Relaxed structures from a DFT study of Ga on P's site in InP (F-43m)

They can include metastable forms and reference structures, such as a clean host or a free molecule. Learned potentials proposed many of the starting structures, and made any amorphous part.

A periodic cell (GaIn128P127, charge -1, net moment 1 μB), relaxed in HSE06:
256
Lattice="-11.8044 11.8044 11.8044 11.8044 -11.8044 11.8044 11.8044 11.8044 -11.8044" pbc="T T T"
In 11.819 8.853 -8.837
In 8.852 11.807 -8.85
P 13.29 7.375 -7.366
P 10.328 10.327 -7.376
P 7.373 13.282 -7.376
In 11.805 5.899 -5.898
In 17.704 5.899 -5.9
In 8.85 8.85 -5.904
In 11.8 11.804 -5.901
P 7.372 4.432 -4.425
P 19.179 4.424 -4.426
P 10.327 7.377 -4.426
P 16.229 7.376 -4.425
P 7.365 10.318 -4.43
P 4.425 13.28 -4.428
P 10.301 13.254 -4.429
In 14.754 5.897 -2.95
In 11.803 8.854 -2.952
In 2.951 11.804 -2.95
In 8.836 11.789 -2.951
In 5.904 14.757 -2.954
In 5.902 2.951 -2.949
In 2.955 5.908 -2.948
In 8.852 5.901 -2.949
In 5.896 8.849 -2.948
P 1.479 1.479 -1.476
P 7.38 1.474 -1.475
P 19.186 1.482 -1.468
P 4.428 4.429 -1.473
P 10.329 4.425 -1.475
P 16.228 4.422 -1.476
P 1.475 7.379 -1.473
P 7.375 7.376 -1.473
P 13.28 7.378 -1.477
P 4.424 10.329 -1.473
P 10.324 10.324 -1.476
P 7.375 13.279 -1.477
P 4.429 16.243 -1.486
In 0.005 0.004 0.004
In 17.699 0.003 0.003
In 14.751 2.942 -0.003
In 2.95 2.954 0.001
In 8.852 2.952 0.004
In 5.897 5.906 0.008
In 11.806 5.901 -0.002
In 17.702 5.899 -0.002
In 2.946 8.858 0.007
In 8.85 8.854 0.001
In 5.901 11.808 0
In 11.799 11.798 0.004
In 2.95 14.772 -0.016
In 8.849 14.756 0.003
In 0 17.707 0.003
P 4.428 13.307 1.45
P 1.479 -1.476 1.479
P 7.38 -1.475 1.474
P 19.185 -1.468 1.481
P -1.476 1.478 1.477
P 4.424 1.469 1.47
P 10.33 1.474 1.474
P 16.23 1.484 1.484
P 1.472 4.425 1.472
P 7.375 4.428 1.481
P 13.279 4.424 1.475
P 4.422 7.381 1.48
P 10.333 7.379 1.471
P 1.465 10.339 1.468
P 7.379 10.331 1.472
P 13.28 10.324 1.479
P 10.326 13.279 1.478
P 1.477 16.233 1.475
P -1.451 19.18 1.502
In 14.751 -0.004 2.941
In 5.893 2.947 2.948
In 8.855 5.911 2.949
In -0.036 8.857 2.92
In 2.947 11.84 2.92
In 5.903 -2.949 2.951
In 2.95 0 2.953
In 8.852 0.003 2.952
In -0.003 2.954 2.954
In 11.8 2.952 2.952
In 17.703 2.955 2.955
In -2.952 5.901 2.951
In 2.927 5.918 2.956
In 14.753 5.901 2.952
In 5.885 8.876 2.957
In 11.803 8.854 2.954
In 8.85 11.807 2.954
In -0.004 14.76 2.952
In 5.903 14.756 2.951
In -2.952 17.706 2.951
In 2.953 17.705 2.953
P 7.373 -4.426 4.431
P 19.178 -4.425 4.423
P 4.428 -1.474 4.428
P 10.33 -1.475 4.424
P 16.228 -1.476 4.421
P 1.472 1.47 4.424
P 7.375 1.48 4.428
P 13.279 1.474 4.424
P -1.479 4.427 4.427
P 4.403 4.415 4.416
P 10.323 4.428 4.429
P 16.229 4.431 4.432
P -4.424 7.379 4.43
P 1.42 7.393 4.378
P 7.385 7.399 4.419
P 13.277 7.376 4.429
P -1.482 10.337 4.423
P 10.332 10.332 4.425
P 4.411 10.385 4.377
P -4.43 13.282 4.43
P 1.467 13.287 4.422
P 7.377 13.284 4.427
P -1.478 16.234 4.43
P 4.425 16.228 4.429
In 2.971 8.835 5.833
In 11.806 -5.898 5.898
In 17.703 -5.9 5.898
In 14.755 -2.951 5.897
In 2.955 -2.948 5.908
In 8.853 -2.949 5.901
In 5.898 0.007 5.906
In 11.807 -0.003 5.9
In 17.702 -0.002 5.898
In 8.857 2.946 5.911
In -2.952 2.951 5.901
In 2.927 2.954 5.917
In 14.753 2.951 5.901
In -5.899 5.904 5.905
In 0.014 5.902 5.901
In 5.945 5.853 5.862
In 11.796 5.906 5.906
In 14.752 8.849 5.908
In -2.941 8.853 5.904
In 8.848 8.876 5.918
In -5.899 11.803 5.906
In -0.005 11.809 5.909
In 5.902 11.791 5.901
In 2.951 14.745 5.904
In -2.957 14.76 5.905
P 1.474 10.33 7.343
P 13.29 -7.366 7.375
P 10.328 -4.426 7.377
P 16.229 -4.425 7.376
P 1.475 -1.474 7.379
P 7.375 -1.474 7.375
P 13.281 -1.477 7.378
P 4.423 1.479 7.381
P 10.335 1.469 7.38
P -4.424 4.429 7.379
P 1.419 4.375 7.391
P 7.39 4.413 7.402
P 13.277 4.428 7.375
P -7.376 7.379 7.379
P -1.468 7.378 7.378
Ga 4.379 7.428 7.423
P 10.324 7.381 7.381
P -4.422 10.329 7.38
P 13.277 10.329 7.379
P 7.428 10.385 7.392
P -7.377 13.281 7.378
P -1.486 13.289 7.379
P 4.426 13.272 7.378
P 1.475 16.226 7.38
In 5.896 -2.948 8.849
In 2.975 5.826 8.827
In 14.752 5.908 8.849
In 0.038 8.844 8.844
In 5.973 8.833 8.83
In 2.959 11.767 8.844
In 11.82 -8.836 8.854
In 8.851 -5.904 8.85
In 11.804 -2.952 8.854
In 2.946 0.006 8.858
In 8.851 0 8.854
In -0.036 2.919 8.857
In 5.887 2.953 8.877
In 11.803 2.953 8.854
In -2.941 5.904 8.852
In 8.849 5.918 8.877
In -5.898 8.854 8.854
In 11.797 8.858 8.858
In -8.854 11.805 8.853
In -2.942 11.801 8.857
In 8.885 11.84 8.857
In 0.003 14.747 8.857
In 5.899 14.745 8.852
P 10.329 -7.375 10.327
P 7.366 -4.43 10.318
P 4.424 -1.474 10.329
P 10.325 -1.476 10.325
P 1.465 1.468 10.339
P 7.38 1.47 10.332
P 13.28 1.479 10.324
P -1.482 4.423 10.336
P 10.333 4.424 10.332
P 1.479 7.342 10.324
P -4.422 7.38 10.328
P 13.277 7.379 10.328
P -7.378 10.327 10.327
P -1.463 10.32 10.32
P 4.461 10.328 10.327
P 10.336 10.339 10.339
P 1.483 13.267 10.32
P 4.412 4.376 10.384
P 7.426 7.393 10.383
In 8.852 -8.849 11.807
In 11.801 -5.901 11.805
In 2.951 -2.951 11.805
In 8.836 -2.951 11.789
In 5.901 -0.001 11.808
In 11.799 0.004 11.798
In 2.947 2.919 11.839
In 8.85 2.953 11.807
In -5.899 5.906 11.802
In -0.002 5.91 11.805
In 5.903 5.901 11.789
In 2.96 8.844 11.765
In -8.854 8.852 11.804
In -2.942 8.857 11.801
In 8.884 8.857 11.839
In -5.901 11.802 11.802
In 0.004 11.799 11.799
P 7.374 -7.375 13.282
P 4.425 -4.428 13.281
P 10.301 -4.429 13.255
P 7.375 -1.477 13.28
P 4.428 1.45 13.307
P 10.326 1.478 13.28
P -4.429 4.43 13.282
P 1.467 4.423 13.285
P 7.376 4.427 13.283
P -7.377 7.378 13.28
P -1.483 7.378 13.287
P 4.426 7.378 13.271
P 1.484 10.32 13.266
In 2.951 5.904 14.744
In 0.003 8.857 14.746
In 5.899 8.853 14.744
In 5.904 -2.954 14.758
In 2.95 -0.016 14.772
In 8.849 0.003 14.756
In -0.003 2.952 14.759
In 5.903 2.951 14.756
In -2.955 5.905 14.759
P 4.429 -1.486 16.243
P 1.476 1.475 16.233
P -1.478 4.43 16.233
P 4.425 4.429 16.228
P 1.475 7.38 16.226
In -0.001 0.003 17.707
In -2.952 2.952 17.705
In 2.953 2.953 17.704
P -1.45 1.503 19.18

A periodic cell (GaIn128P127, charge +1, net moment 3 μB), relaxed in DD-r2SCAN (10.3% exact exchange):
256
Lattice="-11.784 11.784 11.784 11.784 -11.784 11.784 11.784 11.784 -11.784" pbc="T T T"
In 11.787 8.842 -8.832
In 8.839 11.79 -8.832
P 7.364 7.366 -7.363
P 13.256 7.363 -7.364
P 10.309 10.311 -7.364
P 7.363 13.259 -7.363
In 5.892 5.891 -5.891
In 11.784 5.892 -5.89
In 8.837 8.839 -5.89
In 14.729 8.833 -5.892
In 5.893 11.784 -5.891
In 11.779 11.784 -5.892
P 7.364 4.419 -4.419
P 13.256 4.419 -4.419
P 4.421 7.363 -4.418
P 10.308 7.363 -4.42
P 16.202 7.363 -4.419
P 7.364 10.311 -4.419
P 13.247 10.302 -4.424
P 4.421 13.257 -4.418
P 10.308 13.257 -4.419
In 5.892 2.947 -2.947
In 11.784 2.947 -2.947
In 17.676 2.947 -2.947
In 8.836 5.891 -2.947
In 14.729 5.891 -2.946
In 5.892 8.839 -2.948
In 11.777 8.832 -2.945
In 2.95 11.784 -2.946
In 8.836 11.784 -2.947
In 5.893 14.731 -2.947
In 2.954 17.679 -2.943
P 1.472 1.473 -1.475
P 7.364 1.473 -1.475
P 13.256 1.475 -1.473
P 19.148 1.475 -1.472
P 4.418 4.419 -1.475
P 10.311 4.42 -1.475
P 16.205 4.421 -1.475
P 1.472 7.363 -1.473
P 7.365 7.366 -1.475
P 13.257 7.365 -1.475
P 4.42 10.311 -1.473
P 10.31 10.311 -1.475
P 1.476 13.255 -1.47
P 7.366 13.26 -1.475
P 4.421 16.203 -1.472
P 1.477 19.15 -1.472
In 0.003 0.005 0.004
In 17.676 0.005 0
In 2.945 2.946 -0.005
In 8.84 2.944 -0.008
In 14.735 2.945 -0.006
In 5.889 5.895 -0.008
In 11.784 5.892 -0.005
In 2.942 8.842 -0.005
In 8.837 8.838 -0.005
In 14.726 8.833 0.004
In 0 11.784 0.001
In 5.89 11.79 -0.006
In 11.778 11.781 0.004
In 2.95 14.73 0
In 0.023 17.687 0.024
P 1.473 -1.473 1.473
P 13.257 -1.473 1.473
P 19.143 -1.464 1.482
P 4.416 1.471 1.469
P 10.312 1.472 1.469
P 16.203 1.475 1.473
P 1.463 4.414 1.464
P 7.364 4.419 1.464
P 13.265 4.425 1.464
P -1.474 7.363 1.473
P 4.417 7.366 1.468
P 10.313 7.368 1.469
P 1.472 10.311 1.473
P 7.37 10.32 1.464
P -1.471 13.255 1.477
P 4.42 13.257 1.473
P 1.482 16.198 1.482
P -1.472 19.15 1.478
In 2.945 -0.001 2.946
In 8.848 -0.023 2.923
In 14.735 -0.003 2.943
In -0.005 2.946 2.946
In 5.893 2.947 2.927
In 11.807 2.935 2.923
In 17.677 2.947 2.946
In 2.922 5.903 2.922
In 8.836 5.891 2.927
In 14.734 5.892 2.946
In -0.006 8.842 2.942
In 11.784 8.839 2.945
In 5.881 8.862 2.923
In 2.942 11.789 2.943
In 8.838 11.789 2.946
In 5.892 14.732 2.946
In 17.676 -2.946 2.951
In -2.947 11.784 2.951
In 0 14.73 2.951
In -2.944 17.679 2.954
In 2.952 17.677 2.952
P 7.364 -4.421 4.419
P 13.256 -4.419 4.421
P 4.416 -1.477 4.417
P 10.312 -1.478 4.418
P 16.203 -1.473 4.421
P 7.352 1.449 4.396
P 1.469 1.471 4.416
P 13.261 1.472 4.418
P -1.476 4.419 4.418
P 4.394 4.407 4.395
P 10.335 4.432 4.395
P 16.205 4.42 4.418
P -4.418 7.363 4.421
P 1.468 7.367 4.418
P 7.377 7.389 4.395
P 13.26 7.368 4.417
P -1.474 10.311 4.421
P 4.417 10.316 4.418
P 10.313 10.315 4.416
P -4.419 13.257 4.421
P 1.473 13.258 4.421
P 7.365 13.259 4.418
P -1.473 16.203 4.421
P 4.421 16.202 4.422
In 8.938 2.846 5.792
In 5.791 5.992 5.792
In 5.892 -5.893 5.893
In 11.784 -5.894 5.893
In 8.84 -2.954 5.89
In 14.736 -2.952 5.891
In 5.892 -0.019 5.893
In 11.807 -0.023 5.881
In -2.948 2.947 5.893
In 2.926 2.947 5.893
In 14.738 2.944 5.89
In -5.891 5.891 5.893
In -0.009 5.895 5.889
In 11.803 5.891 5.893
In -2.948 8.839 5.893
In 2.922 8.862 5.881
In 8.836 8.858 5.893
In -5.892 11.784 5.894
In -0.007 11.79 5.891
In 5.889 11.792 5.89
In -2.948 14.731 5.893
In 2.945 14.732 5.893
P 7.364 -7.365 7.365
P 13.256 -7.365 7.365
P 10.311 -4.421 7.366
P 7.364 -1.482 7.365
P 13.266 -1.482 7.371
P 4.394 1.449 7.352
P 10.335 1.449 7.378
P -4.419 4.419 7.365
P 1.463 4.419 7.365
Ga 7.364 4.419 7.365
P 13.266 4.419 7.365
P -7.363 7.366 7.365
P -1.476 7.366 7.365
P 4.394 7.389 7.378
P 10.335 7.389 7.352
P -4.42 10.311 7.365
P 1.463 10.32 7.37
P 7.364 10.321 7.365
P -7.363 13.26 7.364
P -1.476 13.26 7.367
P 4.418 13.259 7.366
In 11.784 -8.836 8.837
In 8.836 -5.893 8.837
In 14.729 -5.893 8.836
In 5.889 -2.954 8.841
In 11.784 -2.951 8.838
In 2.922 -0.023 8.849
In 8.836 -0.019 8.837
In -0.009 2.944 8.841
In 11.803 2.947 8.837
In -2.948 5.891 8.837
In 2.926 5.891 8.837
In -5.891 8.839 8.838
In -0.005 8.838 8.838
In 5.893 8.858 8.837
In 11.807 8.861 8.849
In -8.832 11.79 8.839
In -2.947 11.784 8.837
In 2.945 11.789 8.838
In 8.84 11.792 8.841
In 5.791 2.846 8.938
In 8.938 5.992 8.938
P 10.308 -7.366 10.309
P 7.365 -4.421 10.312
P 4.417 -1.477 10.312
P 10.313 -1.477 10.314
P 7.377 1.449 10.335
P 1.468 1.472 10.312
P -1.476 4.42 10.312
P 4.394 4.432 10.335
P 10.335 4.407 10.335
P -4.421 7.363 10.309
P 1.469 7.368 10.314
P 7.352 7.389 10.335
P -7.365 10.311 10.309
P -1.475 10.311 10.311
P 4.416 10.315 10.314
P 10.312 10.316 10.312
In 8.837 -8.836 11.784
In 5.892 -5.893 11.784
In 11.777 -5.891 11.778
In 8.837 -2.951 11.784
In 5.881 -0.023 11.807
In -2.948 2.947 11.785
In 2.922 2.935 11.807
In 8.836 2.947 11.804
In -5.891 5.892 11.785
In -0.005 5.892 11.784
In 5.893 5.891 11.804
In -8.833 8.842 11.788
In -2.945 8.832 11.778
In 2.945 8.839 11.785
In 8.848 8.861 11.807
In -5.892 11.784 11.78
In 0.003 11.781 11.779
P -4.425 10.302 13.248
P 10.309 -10.311 13.257
P 7.364 -7.365 13.257
P 4.42 -4.419 13.257
P 1.472 -1.473 13.257
P 7.37 -1.482 13.266
P -1.474 1.475 13.257
P 4.417 1.472 13.262
P -4.42 4.419 13.257
P 1.463 4.425 13.266
P 7.365 4.419 13.267
P -7.365 7.363 13.257
P -1.475 7.365 13.257
P 4.416 7.368 13.261
In 8.836 -5.892 14.73
In 5.89 -2.952 14.736
In 2.942 -0.003 14.735
In -0.006 2.945 14.736
In 5.889 2.944 14.738
In -2.947 5.891 14.73
In 2.945 5.892 14.735
In -5.893 8.833 14.73
In 0.003 8.833 14.727
P 4.42 -1.473 16.203
P 1.473 1.475 16.203
P -1.476 4.421 16.205
P 4.418 4.42 16.205
In 2.95 -2.946 17.676
In 0 0.005 17.676
In -2.947 2.947 17.677
In 2.945 2.947 17.678
P 1.482 -1.464 19.144
P -1.473 1.475 19.149

A periodic cell (GaIn128P127, net moment 2 μB), relaxed in DD-r2SCAN (10.3% exact exchange):
256
Lattice="-11.784 11.784 11.784 11.784 -11.784 11.784 11.784 11.784 -11.784" pbc="T T T"
In 11.786 8.838 -8.835
In 8.839 11.788 -8.833
P 7.366 7.363 -7.363
P 13.261 7.369 -7.362
P 10.309 10.31 -7.365
P 7.364 13.259 -7.364
In 5.892 5.889 -5.891
In 11.787 5.894 -5.892
In 8.837 8.837 -5.891
In 5.892 11.786 -5.889
In 5.892 17.673 -5.891
P 7.364 4.418 -4.419
P 13.259 4.42 -4.42
P 4.421 7.362 -4.418
P 10.308 7.362 -4.42
P 7.364 10.311 -4.419
P 13.248 10.306 -4.42
P 4.419 13.258 -4.417
In 14.734 5.896 -2.951
In 5.891 2.947 -2.945
In 11.787 2.946 -2.948
In 8.837 5.889 -2.946
In 5.892 8.837 -2.946
In 11.78 8.835 -2.948
In 2.946 11.784 -2.945
In 8.837 11.786 -2.948
In 5.891 14.731 -2.945
In 2.947 17.672 -2.946
P 7.363 1.474 -1.473
P 4.415 4.42 -1.474
P 10.313 4.418 -1.475
P 16.217 4.424 -1.487
P 7.363 7.363 -1.475
P 13.259 7.367 -1.478
P 4.419 10.31 -1.473
P 10.307 10.311 -1.477
P 1.473 13.257 -1.473
P 7.365 13.259 -1.474
P 4.42 16.204 -1.47
P 1.475 19.146 -1.471
In 0.001 -0.001 0.002
In 5.891 -0.001 -0.001
In 2.946 2.944 -0.001
In 8.842 2.943 -0.002
In 14.753 2.944 -0.023
In 5.892 5.888 -0.002
In 11.79 5.892 -0.008
In 2.943 8.838 -0.002
In 8.838 8.838 -0.007
In 5.89 11.788 -0.004
In 11.774 11.779 0.004
In 2.947 14.728 -0.001
In 0.012 17.675 0.013
P 13.292 4.425 1.437
P 1.474 -1.473 1.475
P 13.257 -1.473 1.473
P 19.146 -1.469 1.482
P -1.474 1.472 1.472
P 4.419 1.473 1.472
P 10.319 1.466 1.461
P 16.208 1.471 1.468
P 1.464 4.415 1.465
P 7.367 4.417 1.469
P 4.417 7.362 1.47
P 10.317 7.371 1.46
P 1.471 10.311 1.472
P 7.367 10.315 1.465
P -1.474 13.257 1.475
P 4.419 13.256 1.474
P 10.305 13.255 1.478
P 1.481 16.199 1.482
P -1.472 19.146 1.476
In 11.784 -2.947 2.946
In 2.948 0.002 2.949
In 8.842 -0.009 2.934
In 14.738 -0.005 2.942
In -0.002 2.944 2.947
In 5.91 2.931 2.945
In 11.838 2.932 2.891
In 17.677 2.946 2.943
In 2.933 5.891 2.933
In 8.856 5.885 2.928
In 14.738 5.892 2.94
In -0.003 8.838 2.944
In 5.889 8.847 2.929
In 11.786 8.836 2.944
In -2.946 11.783 2.947
In 2.944 11.783 2.945
In 8.835 11.782 2.948
In -0.001 14.728 2.948
In 5.892 14.73 2.948
In -2.947 17.672 2.948
In 5.891 -2.936 2.952
In 17.675 -2.946 2.954
In 2.951 17.679 2.951
P 10.396 4.427 4.333
P 7.363 -4.412 4.422
P 13.254 -4.417 4.425
P 4.428 -1.455 4.428
P 10.314 -1.474 4.415
P 16.206 -1.473 4.424
P 1.471 1.473 4.42
P 7.393 1.471 4.408
P 13.268 1.466 4.411
P -1.475 4.419 4.416
P 4.401 4.397 4.402
P 16.205 4.418 4.417
P -4.418 7.362 4.422
P 1.47 7.362 4.417
P 7.379 7.374 4.395
P 13.269 7.371 4.413
P -1.473 10.31 4.42
P 4.418 10.306 4.418
P 10.311 10.308 4.418
P -4.418 13.258 4.42
P 1.474 13.256 4.42
P 7.363 13.254 4.421
P -1.471 16.204 4.421
P 4.421 16.203 4.422
In 8.916 3.002 5.812
In 5.82 5.957 5.82
In 5.892 -5.887 5.893
In 11.779 -5.888 5.897
In 2.951 -2.936 5.891
In 8.836 -2.936 5.893
In 14.733 -2.95 5.894
In -0.001 0 5.892
In 5.902 0.032 5.903
In 11.795 -0.008 5.888
In -2.946 2.947 5.892
In 2.944 2.932 5.911
In 14.732 2.943 5.887
In -0.003 5.888 5.893
In 11.801 5.885 5.874
In -2.947 8.837 5.893
In 2.929 8.847 5.89
In 8.837 8.84 5.892
In -5.89 11.786 5.893
In -0.005 11.787 5.891
In 5.89 11.781 5.891
In 11.781 11.782 5.894
In -2.946 14.731 5.892
In 2.947 14.73 5.892
In 8.831 14.728 5.899
P 10.32 1.471 7.336
P 7.364 -7.361 7.365
P 13.253 -7.364 7.366
P 4.421 -4.412 7.364
P 10.308 -4.412 7.367
P 7.364 -1.463 7.365
P 13.265 -1.478 7.366
P -1.474 1.474 7.364
P 4.409 1.472 7.394
P -4.42 4.417 7.365
P 1.468 4.417 7.368
Ga 7.365 4.35 7.365
P 13.261 4.417 7.363
P -7.364 7.362 7.367
P -1.475 7.362 7.364
P 4.395 7.374 7.38
P 10.333 7.373 7.351
P -4.42 10.311 7.365
P 1.464 10.315 7.368
P 7.364 10.308 7.365
P -7.365 13.259 7.365
P -1.475 13.259 7.366
P 4.42 13.254 7.364
P 10.309 13.254 7.367
In 11.782 -8.838 8.838
In 8.837 -5.887 8.837
In 14.726 -5.89 8.838
In 5.893 -2.936 8.837
In 11.778 -2.936 8.839
In 2.934 -0.008 8.843
In 8.827 0.032 8.828
In -0.003 2.943 8.843
In 11.784 2.931 8.82
In -2.947 5.889 8.838
In -5.892 8.837 8.838
In -0.008 8.838 8.838
In 5.891 8.84 8.838
In 11.8 8.847 8.841
In -8.835 11.787 8.839
In -2.949 11.786 8.838
In 2.948 11.782 8.836
In 8.839 11.781 8.84
In 5.898 14.728 8.832
In 5.813 3.003 8.919
In 2.928 5.885 8.857
In 8.909 5.957 8.912
P 13.255 -10.312 10.31
P 10.307 -7.365 10.308
P 7.366 -4.412 10.309
P 13.252 -4.415 10.309
P 4.415 -1.474 10.315
P 10.301 -1.455 10.302
P 1.461 1.466 10.319
P 7.336 1.471 10.322
P -1.476 4.418 10.314
P 10.327 4.397 10.329
P -4.421 7.361 10.309
P 1.459 7.371 10.317
P 7.349 7.374 10.335
P -7.366 10.31 10.31
P -1.478 10.31 10.308
P 4.417 10.308 10.312
P 10.311 10.306 10.312
P 1.477 13.255 10.306
P 7.366 13.254 10.31
P 4.333 4.427 10.397
In 8.837 -8.838 11.783
In 5.897 -5.888 11.78
In 11.778 -5.889 11.779
In 2.945 -2.947 11.785
In 8.838 -2.936 11.779
In 5.887 -0.008 11.797
In 11.781 0.002 11.782
In -2.948 2.946 11.788
In 2.891 2.932 11.839
In 8.819 2.931 11.786
In -5.893 5.894 11.788
In -0.009 5.892 11.79
In 5.873 5.885 11.802
In -8.836 8.838 11.787
In -2.949 8.834 11.78
In 2.943 8.836 11.787
In 8.84 8.847 11.802
In 0.003 11.778 11.775
In 5.894 11.782 11.782
P -4.421 10.306 13.248
P 7.365 -7.364 13.254
P 4.424 -4.417 13.255
P 10.308 -4.415 13.253
P 1.472 -1.473 13.258
P 7.366 -1.478 13.266
P 4.41 1.466 13.269
P -4.421 4.42 13.26
P 1.437 4.424 13.293
P 7.362 4.417 13.262
P -7.363 7.369 13.262
P -1.479 7.367 13.26
P 4.412 7.371 13.271
In 8.837 -5.89 14.727
In 5.893 -2.95 14.734
In 2.942 -0.006 14.739
In 5.886 2.943 14.733
In -2.952 5.896 14.735
In 2.939 5.892 14.739
In -0.024 2.944 14.754
P 4.423 -1.474 16.207
P 1.467 1.471 16.209
P -1.488 4.424 16.218
P 4.416 4.418 16.206
In 2.953 -2.946 17.676
In 2.942 2.946 17.678
P 1.481 -1.469 19.147
